formula, space group, functional, reflectivity for light of wavelength 450 nm [%], reflectivity for light of wavelength 550 nm [%], reflectivity for light of wavelength 633 nm [%], reflectivity for light of wavelength 650 nm [%]
monoclinic CaAu₆In₅, C2/m, DFT-r2SCAN, 72, 74, 76, 77
tetragonal BaPdAuGa₂, P4/nmm, DFT-r2SCAN, 55, 69, 70, 70
monoclinic Cu₂Au₂Zn₇, C2/m, DFT-r2SCAN, 69, 66, 68, 68
tetragonal Sc₂CoGa₈, P4/mmm, DFT-r2SCAN, 60, 64, 61, 61
rhombohedral Au₂AlSn, R-3m, DFT-r2SCAN, 68, 75, 76, 75
HfFe2Al10, Cmcm, DFT-r2SCAN, 57, 57, 57, 57
orthorhombic NbFeRuIr, Pmmm, DFT-r2SCAN, 61, 61, 59, 59
orthorhombic Y₂GeSb, Cmcm, r2SCAN+rVV10, 45, 42, 41, 40